Simulation summary

the first transition state in the aqueous cleavage of the Ti-O bond of Ti(OH)3-OTi(OH)3 (a cluster model of TiO2) by HF2⁻, 2 further explicit waters, etchant at 1 mol/L, a path on which the metal first binds the new group; at this point: Ti-F forms and H transfer by ωB97M-V/SMD//B3LYP-D4 -> Wiberg bond index (WBI) for the Ti-O bond to the departing group 0.91, IAO partial charge of the central Ti 1.49 e, IAO charge on the leaving O -0.76 e, Wiberg bond order (WBO) of the forming titanium–fluorine bond 0.08